DFT results

monoclinic Ca<sub>2</sub>As<sub>2</sub>O<sub>7</sub> (calcium pyroarsenate) (C2/c), (10-1) surface / DFT (r2SCAN) / ionization potential 7.33 eV